Computed values

formula, space group, case, functional, remark, result
PbSnSTe (11-20) surface, R3m, 8.6 Å thick film, PBE, -, ionization potential 4.36 eV
Mg2Co3Ni3C2, P-4m2, -, r²SCAN, -, density of states within about 0.4 eV of the Fermi level 0.672 states/eV per atom
delafossite InCuO2 (10-10) surface, -, 3.9 Å thick film, PBE, -, work function 5.57 eV
ordered Ge0.625Si0.375, Pmm2, "Si_i[0] center, 32-atom supercell, Si-rich conditions", PET-MAD-S 1.6 (machine-learned potential), -, formation energy 3.94 eV
CdI2-type iron diiodide, -, "two-dimensional (2D) nanosheet, 4-layer stack", r²SCAN, not the ground state, density of states within about 0.2 eV of the Fermi level 0.890 states/eV per atom; spin polarisation near the Fermi level -100 %; largest spin moment on one atom 3.505 μB
BaNbO3, P6_3/mmc, "H_i[0] center, 30-atom host supercell", LDA, -, density of states within about 0.4 eV of the Fermi level 0.217 states/eV per atom
HfTiZr2O8, P-42m, "neutral O vacancy (4-fold site), 24-atom cell, from the pure elements", PBE, -, formation energy 5.55 eV
Au2InGa2, P6_3/mmc, "Au_In[0] center, 30-atom host supercell", PBE, -, density of states within about 0.4 eV of the Fermi level 0.378 states/eV per atom